Task: estimate the PET-MAD-S 1.6 (machine-learned potential) result for Zr2InC MAX phase (biaxial ε∥ = -1%, (0001) plane).
Answer: strain energy Es 3.050 meV/atom and average in-plane stress (tensile positive) -2.635 GPa